Calculations on a bilayer of α-In2Se3 (fourfold side up) on α-In2Se3 (fourfold side down) midway between AbBcA BaCcB and AbBcA CbAaC stacking (biaxial strain of -1%, stacking sequence read from the bottom up, capital letters denote anions) with r2SCAN+rVV10 (remark: not checked against measurements; a layer's own planes slip at some shifts, so it may keep its form only by symmetry) yield an energy difference relative to the AbBcA BaCcB stacking configuration of 20.35 meV per unit cell and a vdW gap d$_{vdW}$ (atomic plane to atomic plane) of 3.232 angstrom.